First-principles data

With r2SCAN on r2SCAN+rVV10 geometries, we obtain for a C atom (bonded to 2 H, N and C; one of 6 alike) of intact adsorbed Ta(NtBu)(NEt2)3 on bare NiSi(010), in the setting Pnma, whose b is the shortest axis (coverage 0.44 per nm²) (remark: the thin slab distorts; the surface is metastable, as it has a lower form) a ground-state Bader charge of C of 0.40 e, a C Bader charge (core-hole state, incl. hole charge) of -0.73 e, an increase in the adsorbate's Bader electron population with the core hole (an overestimate of the charge transfer) of 0.40 and a range (max − min) of C 1s shifts over like atoms in the initial-state approximation of 0.48 eV.